Calculated properties

## amorphous InGaZnO4 of low density (5.53 g/cm³), O atom (neighbours Ga at 1.82 Å (which has 4 O), Zn at 1.86 Å (4 O), Zn at 1.99 Å (3 O); 2.78 Å from the defect) at interstitial H (charge -1; as H on metal; nearest metals Zn at 1.7 Å, Zn at 1.7 Å, Ga at 3.3 Å, Zn at 3.5 Å and In at 3.7 Å)
r2SCAN ΔSCF results
remark: not checked against measurements; a learned potential made the glass; usually not the lowest form at this charge; without the cell's charged background, about 0.2 eV higher per unit of positive charge
core-level O 1s binding-energy shift (relative to its element's mean in the defect-free film): -0.17 eV

## OH-terminated α-cristobalite SiO2(101) bearing 4.9 single Si–OH groups per square nanometer, Ru atom (in a molecule with no bond to the surface; bonded to 10 C) of intact adsorbed (2,4-dimethylpentadienyl)(ethylcyclopentadienyl)ruthenium, coverage = 0.61/nm2
HSE06 ΔSCF on r2SCAN+rVV10 geometries results
remark: its lab check passed, but had no case like this; its calibration, in a metal, may not carry over; less sure for a transition metal in a compound
core-level Ru 3d5/2 binding energy (from the vacuum level of the adsorbate-free surface, calibrated to one measured line): 286.00 eV

## surface reaction AlH(CH3)* → Al(CH3)* + H* on the Al-terminated γ-TiAl(110) surface
harmonic transition-state theory on rev-vdW-DF2 results
remark: this method missed its lab check on barriers; no saddle, as the path falls straight to the products
log10 of the forward rate constant in s⁻¹ (200 °C): 12.7
log10 of the forward rate constant in s⁻¹ (300 °C): 12.8
log10 of the forward rate constant in s⁻¹ (400 °C): 12.8
log10 of the backward rate constant in s⁻¹ (300 °C, per site at unit coverages): 7.5

## bare Mo(110) slab, reaction Mo(NMe2)4 → Mo(NMe2)3* + NMe2* (Mo(NMe2)4 = tetrakis(dimethylamido)molybdenum) at a full inhibitor layer of acetic acid (bound by AcOH → C2H3O* + O* + ½ H2; 3.9 per nm²), A = 1.54 nm² per cell
r2SCAN+rVV10 results
remark: not checked against measurements; the inhibitors move aside, over an unknown barrier
reaction energy (from the separated reactants to the adsorbed products): -0.47 eV

## Co 3-mer on Si(111) with a complete CH3 termination of one CH3 on every top Si atom, lowest-lying isomer found, unreacted with the support
r2SCAN+rVV10 results
remark: this method missed its lab check; an atom lies within the surface; may include a change of the surface itself; includes the cost of raising sunken adatoms to the surface; the flat form isn't level
binding energy per atom against isolated adatoms (positive if bound): 0.13 eV
energy to detach one atom as an isolated adatom: -0.27 eV

## monoclinic (P21/c) ZrO2 with Ca on 3.12% of the cation sites and compensating vacancies on 1.56% of the O sites, clamped to the polar phase's (111) plane at +3% biaxial strain, in its own lowest orientation, one quasi-random Zr31CaO63 cell
HSE06 on r2SCAN+rVV10 geometries results
remark: not checked against measurements
calculated band gap (counting any defect levels): 5.13 eV

## bare W(110) slab, reaction [C6H13S]* + HfCp(NMe2)3 → NMe2* + [C6H13S]Hf(C5H5)(NMe2)2 (HfCp(NMe2)3 = (cyclopentadienyl)tris(dimethylamido)hafnium) at a full inhibitor layer of hexanethiol (bound by HexSH → C6H13S* + ½ H2; 6.1 per nm²), A = 1.48 nm² per cell
r2SCAN+rVV10 results
remark: not checked against measurements; from a constrained structure, not a true saddle
transition-state energy (relative to the separated reactants): 13.58 eV
activation barrier (from the adsorbed state): 14.02 eV

## fluorinated m-HfO2(-111) with 18.3 F/nm², ligand transfer F* + GeCl4 → Cl* + GeFCl3, which hands Cl to a top Hf atom (originally bonded to 5 F and 3 O), surface area of 1.31 nm² per cell
transition-state theory on ωB97M-V//r2SCAN+rVV10 results
remark: r2SCAN+rVV10 missed its lab check on barriers; the products lie above the transition state; the starting site has a lower form; the surface is metastable, as it has a lower form
log10 of the rate of crossing the barrier in s⁻¹ (from the gas at 1 Torr, per free site, 150 °C): -6.6
log10 of the rate of crossing the barrier in s⁻¹ (from the gas at 1 Torr, per free site, 250 °C): -5.3
log10 of the rate of crossing the barrier in s⁻¹ (from the gas at 1 Torr, per free site, 350 °C): -4.3
log10 of the rate constant of crossing the barrier in s⁻¹ (from the adsorbed state, 150 °C): -1.1
log10 of the rate constant of crossing the barrier in s⁻¹ (from the adsorbed state, 250 °C): 1.2
log10 of the rate constant of crossing the barrier in s⁻¹ (from the adsorbed state, 350 °C): 2.8

## 3R-molybdenum disulfide, H atom occupying a S lattice site, 3a site, CN = 3 (Mo), d_avg = 2.40 Å
r2SCAN+rVV10 results
remark: the spin is unsure
unpaired electrons (charge +1): 0.0
unpaired electrons (charge 0): 1
unpaired electrons (charge -1): 2
local moment on the H atom (charge 0, in its PAW sphere): -0.01 μB
local moment on the H atom (charge -1, in its PAW sphere): -0.02 μB

## vacant O site near the interface of the HfO2/SiO2 stack on the (001) face of Si, Si(001)/a-SiO2 interface 1, upper Si face, 0.1 Å inside the SiO2, site with 2 nearest-neighbor Si
HSE06 results
remark: one site in one model; this method missed its lab check
isotropic Si-29 hyperfine coupling of the atom with the most spin (charge state -1): -437.8 MHz

## tin-doped tetragonal-phase Hf0.5Zr0.5O2 (P42/nmc), doping level 37.5% of cation sites, zero stress, one Sn12Hf10Zr10O64 special quasirandom structure (SQS)
r2SCAN+rVV10 results
remark: not checked against measurements
shortest edge of the pseudocubic cell: 5.062 Å
middle edge of the pseudocubic cell: 5.063 Å
longest edge of the pseudocubic cell: 5.350 Å

## H2O2-mediated Si–O bond scission in the SiO2 model cluster Si(OSiH3)2F-OSiH3 in water without cleavage of the etchant's O–O bond, associative attack at 1 molar etchant, with 3 more water molecules included explicitly
PBE0-D3(BJ)/SMD//B3LYP-D4 results
remark: this method missed its lab check; in ωB97M-V/SMD it lies below a neighboring minimum, so is no barrier from that side
Gibbs energy of the first transition state relative to the separated reactants (Si-O forms and H transfer, 25 °C): 55.5 kJ/mol

## gas-phase reaction Al(CH3CH(CH2)CH3)3 → Al(CH3CH(CH2)CH3)2(CH3) + CH3CHCH2
CCSD(T)//PBE0-D3(BJ) results
remark: the same calculation in ωB97M-V missed its lab check on main-group barriers
activation enthalpy at 298 K (one step): 155.0 kJ/mol

## bulk ScF3 in Pm-3m, etch reaction ScF3(s) + 2 HBr(g) → ScFBr2(g) + 2 HF(g)
RPBE//r2SCAN+rVV10 results
remark: only r2SCAN+rVV10 has a lab check's verdict
overall reaction energy per atom removed: 2.74 eV

## InAs (F-43m) with Si on 6.25% of the As sites (1.1×10²¹ cm⁻³), periodic array of neutral dopants, at the undoped r2SCAN+rVV10 lattice, no spin-orbit coupling
HSE06 on r2SCAN geometries results
remark: this method missed its lab check
calculated change in the band gap (undoped host with as many holes in jellium): -0.011 eV
rise of the absorption edge (undoped host with as many holes in jellium): 0.585 eV
optical effective mass (undoped host with as many holes in jellium): 0.478 m_e
unscreened plasma energy (undoped host with as many holes in jellium): 1.79 eV

## titanium nitride in No. 225, brittle cleavage parallel to the (110) crystallographic plane, for a stepped cleave in a cell measuring 4.23 by 5.98 Å
PBEsol on rescaled r2SCAN geometries results
remark: not checked against measurements; may be of another magnetic state
relaxed work of separation (both faces together, for the lowest structure found in r2SCAN): 4.62 J/m²

## wurtzite AlN in P63mc, Ge on Al's site, charge -1
PBEsol results
distance from Ge to N (the 3 nearest N): 2.03 Å
stretching force constant between Ge and N (the 3 nearest N): 6.7 eV/Å²
distance from Ge to N (the 4th nearest N): 2.68 Å
stretching force constant between Ge and N (the 4th nearest N): 0.7 eV/Å²

## single Al adatom at an Ge-substituted A-type step of Al(111), with every second edge atom replaced by Ge
RPBE results
remark: the same calculation in r2SCAN+rVV10 missed its lab check on metal adatoms; the adatom is metastable, as it's lower once it enters or rearranges the surface; the added element's arrangement is assumed
adsorption energy at the step's foot, from the free atom (negative if bound): -2.890 eV

## freestanding (100)-oriented nonpolar Pbcn Hf0.5Zr0.5O2 thin film with a thickness of 6 cation layers, uncapped, strained -1.5% along both in-plane axes, Hf and Zr each occupying every other cation plane, face indexed on a 4.9 × 5.7 × 5.2 Å lattice
HSE06 on r2SCAN+rVV10 geometries results
remark: not checked against measurements; it may have no barrier to the lower form; only metastable
surface energy (mean of both faces, relative to the equally strained crystal): 2.04 J/m²
energy relative to the bulk monoclinic (P21/c) phase without strain: 709.2 meV per cation
magnitude of the difference between its faces' vacuum levels: 0.48 eV

## heavily doped InGaZnO4 (R3m) in which 1.4×10²¹ germanium atoms per cm³ replace 11.1% of the indium atoms, crystalline, separate Ga and Zn layers, periodic dopants (q = 0), undoped r2SCAN cell, w/o SOC
r2SCAN results
remark: not checked against measurements
Fermi level above the conduction band edge (undoped host with as many electrons in rigid bands): 1.338 eV
density of states at the Fermi level (undoped host with as many electrons in rigid bands): 2.1e+21 per eV per cm³

## Lu2 Ni12 P7 in No. 174, r2SCAN-relaxed structure
r2SCAN + Boltzmann transport with a constant relaxation time results
remark: this method missed its lab check on Hall coefficients for a constant mean free path; a component's sign depends on the scattering that is assumed; so anisotropic that a polycrystal's value can lie far from the mean
ordinary weak-field Hall coefficient at 295 K (negative if electron-like) (field along a): 0.196 ×10⁻¹⁰ m³/C
ordinary weak-field Hall coefficient at 295 K (negative if electron-like) (field along c): 4.28 ×10⁻¹⁰ m³/C
ordinary weak-field Hall coefficient at 295 K (negative if electron-like) (averaged over directions): 1.56 ×10⁻¹⁰ m³/C

## boron arsenide in No. 216, 30° partial dislocation of Shockley type, Burgers vector 1/6⟨112⟩, line along ⟨110⟩, glide plane (111), core structure: shuffle set, without the glide set's core column, dipole array with cores 16 Å apart
r2SCAN results
remark: this method missed its lab check; the structures' cores lie at unlike spacings
core energy above that of the lowest structure in r2SCAN (mean of the As and B cores): 0.624 eV/Å

## rutile GeO2 in P42/mnm, Cl on O's site
HSE06 results
distance from the Cl atom to its nearest neighbour, Ge (charge +1): 2.18 Å
displacement of the Cl atom from the lattice site (charge +1): 0.09 Å

## amorphous indium gallium zinc oxide with an atomic ratio of In:Ga:Zn = 1:1:4, O atom (bonded to 2 In and 2 Zn; 3.29 Å from the defect) at an O vacancy holding one H (charge -1; as H on metal; the missing O was bonded to 1 In and 3 Zn; nearest metals Ga at 1.5 Å, In at 1.8 Å, Zn at 2.5 Å, Zn at 2.6 Å and Zn at 3.3 Å)
LAK on r2SCAN geometries results
remark: such values missed their lab check; a learned potential made the glass; metals trap two of the electrons, and in HSE06 such forms are almost never as stable as charge +1
quadrupole coupling C_Q of ¹⁷O: -2.12 MHz

## W_Ru at the Σ3 (111)[1-10] STGB in CsCl-type RuAl, one Ru atom replaced by solute per 0.62 nm² of GB, 1.2 Å from the boundary plane
r2SCAN results
remark: not checked against measurements
segregation energy from a substitutional site in bulk RuAl (negative if bound): -0.80 eV

## 4H-silicon carbide, vacancy–Al complex (v(C)–Al(Si)), 4H polytype, charge -2, spin 1/2, on the hexagonal site of Si and the quasi-cubic site of C, about Cs symmetry, nucleus: Al with 3 C at 2.05 to 2.11 Å and 1 Si at 2.64 Å, part of the defect, 2.74 Å from the atom with the most spin
r2SCAN on HSE06 geometries results
remark: the isotropic part lacks core polarization
isotropic ²⁷Al hyperfine coupling a: -22.6 MHz
axial ²⁷Al hyperfine coupling b (A∥ = a + 2b): 4.98 MHz

## gaseous IrS, name: iridium monosulfide
ωB97X-D3(BJ) results
zero-point energy: 0.035 eV
harmonic wavenumber: 566 cm-1

## Al-for-N substitution in the TiN(111)/a-HfO2/TiN(111) stack (excess O: 5.2 nm⁻²), topmost electrode plane facing the oxide at interface 1, 6 Ti ligands, Ns = 8.6×10¹³ cm⁻²
LAK results
remark: one site in one model; the defect moves or rebonds away from this site
Bader charge of the Al atom: 0.74 e

## gas-phase reaction InMe2(OiPr) + NH3 → InMe2(NH2) + iPrOH
transition-state theory on ωB97M(2)//PBE0-D3(BJ) results
remark: not checked against measurements; the saddle lies below the separated products; the reactants first form a complex; the barrier from the reactants' complex may be much higher
log10 of the rate per molecule in s⁻¹ under 100 Pa of the co-reactant (200 °C): 4.8
log10 of the rate per molecule in s⁻¹ under 100 Pa of the co-reactant (300 °C): 4.3
log10 of the rate per molecule in s⁻¹ under 100 Pa of the co-reactant (400 °C): 4.0

## gas-phase reaction WOCl4 + NH3 → WOCl3(NH2) + HCl
PBE0-D3(BJ) results
remark: not checked against measurements
reaction enthalpy at 298 K: 25.8 kJ/mol
reaction entropy at 298 K and 1 bar: 13 J/(mol K)

## the reaction Ir(MeCp)(chd)* → Ir(cyclo[C(CH2)CHCHCHCH])(chd)* + H* on Ir(211), chd: 1,3-cyclohexadiene
harmonic transition-state theory on RPBE//rev-vdW-DF2 results
log10 of the forward rate constant in s⁻¹ (200 °C): -1.2
log10 of the forward rate constant in s⁻¹ (300 °C): 1.3
log10 of the forward rate constant in s⁻¹ (400 °C): 3.1
log10 of the reaction probability per collision from the gas (300 °C): -0.9

## SiHCl3 + CH3OH → SiCl3OCH3 + H2 (gas-phase protonolysis)
PBE0-D3(BJ)//ωB97X-D3(BJ) results
remark: the same calculation in ωB97M-V missed its lab check on activation energies
activation enthalpy at 298 K (from separated reactants, singlet path): 107.1 kJ/mol